Computed values

WC gives alpha-elemental bismuth (biaxial ε$_{∥}$ = -1%, (10-10) plane) a density of states within about 0.2 eV of the Fermi energy of 0.120 states/eV per atom, a strain energy E$_{s}$ of 1.422 meV per atom and a mean in-plane stress σ$_{∥}$ (positive = tensile) of -0.582 GPa. HSE12s predicts that LaRuSi$_{2}$ [Cmcm, no. 63] has a density of states within about 0.2 eV of the Fermi energy of 0.333 states/eV per atom, a Hill shear modulus of 81.90 GPa, an E$_{VRH}$ of 200.8 GPa, a Poisson's ratio (Voigt–Reuss–Hill average) of 0.226, a v$_{L}$ (polycrystal) of 5.963 km s⁻¹ and a transverse sound velocity v$_{t}$ of the polycrystalline aggregate of 3.548 km s⁻¹. r2SCAN+rVV10 gives TaPt$_{2}$Se$_{3}$Te$_{3}$ [P3m1, no. 156] a density of states within about 0.2 eV of the Fermi energy of 0.425 states/eV per atom. MGGAC gives Au$_{2}$CuIn [P4/mmm, no. 123] a density of states within about 0.2 eV of the Fermi energy of 0.270 states/eV per atom and an average v$_{F}$ of 12.42 10⁵ m/s.